DFT results

Calculations on the (10-14) surface of MgTiN2 (R-3m) with band alignment (HSE06, as a correction to r2SCAN+rVV10) yield a lower of the HSE06 electron and hole injection barriers from CdTe of -1.18 eV, a hole barrier height Φh from CdTe (HSE06, most stable facet) of -1.18 eV and an E_CBM − E_CBM(CdTe) for the most stable facet in HSE06 of 0.89 eV.